{"formula": "gas-phase reaction Si2H6 → SiH3SiH2 + H", "xc": "a collision-limit estimate on PBE0-D3(BJ) with Lindemann falloff", "remark": "not checked against measurements", "log k upper limit (base 10, k in s⁻¹) at 300 °C and 100 Pa N2": -14.7}
{"formula": "InGaZnO4 quenched into the amorphous state at 270 K ps⁻¹", "case": "O atom (bonded to 3 In at 2.04 to 2.08 Å), defect-free, melt-quenched sample 2", "xc": "r2SCAN", "remark": "such values missed their lab check; a learned potential made the glass", "¹⁷O quadrupole coupling constant (C_Q) [MHz]": 4.54, "electric-field-gradient (EFG) asymmetry η": 0.14}
{"formula": "Ge substituting for Ga in free-standing monolayer GaS", "xc": "r2SCAN+rVV10", "remark": "not checked against measurements", "formation energy when neutral (from diamond-structure Ge and solid Ga) [eV]": 2.20}
{"formula": "wurtzite Al0.67Sc0.33N(0001) capacitor with short-circuited Pt(111) electrodes", "case": "8 cation planes thick, ordered alloy with zigzag chains of the rarer cation, at +2% biaxial strain, fcc Pt strained to fit the film, abrupt single-domain model", "xc": "PBEsol on r2SCAN+rVV10 geometries", "remark": "not checked against measurements", "normal component of the electric field within the film (negative if directed against the polarisation) [MV/cm]": 0.6}
{"formula": "reaction Rh(cod)(Cp)* → Rh(cod)* + (Cp)* on Rh(111) precovered with 3.8 NH per nm²", "case": "1.57 nm² cell, cod: 1,5-cyclooctadiene", "xc": "optB88-vdW//rev-vdW-DF2", "remark": "the same calculation in rev-vdW-DF2 missed its lab check on clean surfaces' barriers; only an estimate, as no saddle converged", "forward activation barrier from the adsorbed reactant [eV]": 1.01}
{"formula": "ruthenium aluminide", "sg": "Pm-3m, No. 221", "case": "Ru substituting for Al at the (110) antiphase boundary, 1/2[1-11] shift, after a sideways translation away from the ideal geometry", "xc": "r2SCAN", "nearest-neighbor distance of Ru on the site nearest the fault plane [Å]": 2.556, "nearest-neighbor distance of Ru far from the fault [Å]": 2.594, "relaxation volume far from the fault [Å³]": 2.4}
{"formula": "clean Si0.75Ge0.25(001)-2×1", "case": "band of the bend of SiH bonded to Ge and two Si (2 modes per cell) at the reacting site after the step Si2H6(g) → Si2H5* + H* (at the two atoms of one dimer (bare Si and bare Si)), simulation cell of 2.4 nm²", "xc": "r2SCAN+rVV10", "remark": "the product may have lower forms", "intensity-weighted band centre (harmonic) [cm^-1]": 616, "harmonic wavenumber ν̃ of the deuterated analogue (D instead of H) [cm^-1]": 463}
{"formula": "SiH on the Si-terminated C49-TiSi2(021) surface (a < c < b)", "xc": "r2SCAN+rVV10//rev-vdW-DF2", "remark": "the same calculation in rev-vdW-DF2 missed its lab check", "ΔE_f [SiH4(g)/H2(g) reference] [eV]": -0.69}
{"formula": "indium phosphide", "case": "Si_In, in the q = +1 charge state", "xc": "HSE06 (partly with r2SCAN force constants) + T-matrix", "remark": "not checked against measurements; the defect's scattering is probably a little low; a weak resonance can come from the cell's size", "resonance frequency for phonon scattering [THz]": 3.2}
{"formula": "gas-phase reaction Zr(NH2)2(NMe2)2 → Zr(NH2)2(NMe2) + NMe2", "xc": "CCSD(T)//PBE0-D3(BJ)", "remark": "not checked against measurements", "BDE at 298 K [kJ/mol]": 367.6}
{"formula": "NbAs", "sg": "I41md", "case": "free-standing 1.77 nm thick (001) film, 12 atomic layers, unlike faces with the top one Nb-terminated, with 8.3 H atoms/nm² adsorbed in an ordered layer on the top face, 300 K, current along the more conductive in-plane <100> axis", "xc": "r2SCAN", "remark": "not checked against measurements; magnetic here, unlike the bulk, perhaps spuriously; functionals differ widely on its moments", "width-normalized ballistic conductance at ΔE_F = -0.2 eV [G₀/nm]": 8.83, "width-normalized ballistic conductance at ΔE_F = -0.1 eV [G₀/nm]": 7.68, "width-normalized ballistic conductance at ΔE_F = +0.1 eV [G₀/nm]": 4.97, "width-normalized ballistic conductance at ΔE_F = +0.2 eV [G₀/nm]": 4.87}
{"formula": "amorphous mixed oxide of indium, gallium and zinc in the atomic proportions 5:1:6", "case": "Zn atom (bonded to 4 O at 1.93 to 2.14 Å), defect-free, melt-quenched sample 3", "xc": "HSE06 on r2SCAN geometries", "remark": "such values missed their lab check; a learned potential made the glass", "C_Q (e²qQ/h) of ⁶⁷Zn [MHz]": -17.8}